DFT results

## Mg4Se3Te (Cm)
HSE06 hybrid DFT results
Γ-point frequency of the computational cell's topmost phonon branch: 307.8 cm-1

## SnMoS3Te (No. 156)
DFT-LDA results
remark: doubtful: it includes the strain energy of another functional's geometry
formation enthalpy: -0.48 eV/atom

## ordered Cs0.25Rb0.25K0.5I (No. 10)
HSE06 hybrid DFT results
calculated smallest valence-to-conduction band gap at the same k-point: 4.796 eV
directionally averaged hole effective mass (harmonic mean): 1.198 m0
shear modulus (VRH average): 5.18 GPa
Young's modulus (Voigt–Reuss–Hill average): 13.27 GPa
Poisson's ratio νH in the Hill approximation: 0.281
speed of sound (longitudinal, polycrystalline): 2.267 km s⁻¹

## SO2 (No. 19)
HSE06+D3(BJ) results
lowest zone-centre optic mode frequency (negative when imaginary): 48.84 cm-1

## ordered In0.75Ga0.25As0.25Sb0.75 (No. 160)
HISS results
calculated energy band gap: 0.27 eV

## Pt2Pb3Se2Te3 (No. 160)
SevenNet-l3i5 (machine-learned potential) results
remark: without LO-TO splitting
highest phonon wavenumber at q = 0 (without LO–TO splitting): 147 cm-1

## GaB4P4Sb (No. 82)
LAK results
remark: doubtful: it includes the strain energy of another functional's geometry
formation enthalpy: -0.22 eV/atom

## K2PtSe2 (Immm), +0.75% shear strain between [100] and [010]
r2SCAN meta-GGA results
remark: without LO-TO splitting
highest phonon wavenumber at q = 0 (without LO–TO splitting): 215 cm-1

## NaIrTe2 (No. 194), -1.5% biaxial strain in the (0001) plane
PET-OMat-S (machine-learned potential) results
volume: 26.2 Å^3/atom

## Rb2PdCdHgCl8 (No. 8)
r²SCAN+D3(BJ)-ATM results
remark: doubtful: the cell and its end members may not have kept one structure
ΔE_mix vs. C2/m Rb2PdHg2Cl8 and C2/m Rb2PdCd2Cl8: 4.831 meV/atom

## CaLiScIn (No. 216)
HSE06 hybrid DFT results
lowest zone-centre optic mode frequency (negative when imaginary): 129.8 cm-1

## ordered AlP0.75As0.25 (No. 115), +0.8% uniaxial strain along [100]
revTPSS results
E_strained − E_unstrained: 0.497 meV/atom
σ (uniaxial, tension positive): 0.953 GPa

## AsSO3F (No. 11)
r2SCAN meta-GGA results
remark: without LO-TO splitting
highest phonon wavenumber at q = 0 (without LO–TO splitting): 1009 cm-1

## GaAl2P3 (No. 119), at 0.5 GPa
DFT (PBEsol) results
calculated energy band gap: 1.44 eV

## ZrTi5N6 (P4/mmm)
r2SCAN meta-GGA results
volume: 10.0 Å^3/atom

## Hf2GeSiO8 (C2/m)
SevenNet-0+D3(BJ) (machine-learned potential) results
bulk modulus: 238 GPa